Simulation summary

With r²SCAN, we obtain for Na4GaVN4 (space group P21212) a bulk modulus of 73 GPa. With r²SCAN, we obtain for KGe3Si2 (space group C2/m) a bulk modulus of 56 GPa. Calculations on trigonal BeGaAlSbAsTe (space group P3m1) with r2SCAN+rVV10 yield a bulk modulus of 63 GPa. With r²SCAN, we obtain for orthorhombic Ti6Ni17Ge4Si3 (space group Fmm2) a bulk modulus of 206 GPa. Calculations on cubic Zn2Ge3O8 (space group P4_332) with r²SCAN yield a bulk modulus of 163 GPa. Calculations on hexagonal Nb3As2S2 (space group P6_3/mmc) with r²SCAN yield a bulk modulus of 59 GPa. With r²SCAN, we obtain for tetragonal BaIr2P4 (space group I4/mmm) a bulk modulus of 130 GPa. With r²SCAN, we obtain for orthorhombic ordered Zr0.25Ti0.75O2 (space group C222) a bulk modulus of 192 GPa. Calculations on tetragonal KAl4O2N3 (space group P-4m2) with r2SCAN+rVV10 yield a bulk modulus of 139 GPa. Calculations on tetragonal CaMgB4C4 (space group P4/nbm) with r2SCAN+rVV10 yield a bulk modulus of 150 GPa. Calculations on Li2Cu2Mg2PH4Cl9 (space group P1) with r²SCAN yield a bulk modulus of 15 GPa. Calculations on orthorhombic MnCr2O5 (space group Cmcm) with r2SCAN+rVV10 yield a bulk modulus of 199 GPa. Calculations on orthorhombic BeB2ON2 (space group Cmc2_1) with r²SCAN yield a bulk modulus of 312 GPa. Calculations on SrRhAl2 (space group Cmcm) with r²SCAN yield a bulk modulus of 60 GPa. With r2SCAN+U+rVV10, we obtain for trigonal MnScReO7 (space group P-3) a bulk modulus of 66 GPa. With r²SCAN, we obtain for monoclinic Li4CaW3O12 (space group P2/c) a bulk modulus of 81 GPa. Calculations on monoclinic ZrGe7O16 (space group C2) with GGA-PBEsol yield a bulk modulus of 13 GPa. Calculations on Zn15GeTe16 (space group I-43m) with r2SCAN+rVV10 yield a bulk modulus of 50 GPa. Calculations on ScZr3Si5Sb (space group Cmcm) with r²SCAN yield a bulk modulus of 123 GPa. Calculations on LiHf3N4 (space group Pm-3m) with r²SCAN yield a bulk modulus of 256 GPa. With r²SCAN, we obtain for orthorhombic Rh5AgSn2 (space group Pbam) a bulk modulus of 197 GPa. Calculations on tetragonal CuAu2 (space group I4/mmm) with r²SCAN yield a bulk modulus of 154 GPa. Calculations on monoclinic ScMn31Si8B12 (space group Pm) with r²SCAN yield a bulk modulus of 155 GPa. Calculations on trigonal BaC3F (space group P-3m1) with r²SCAN yield a bulk modulus of 118 GPa.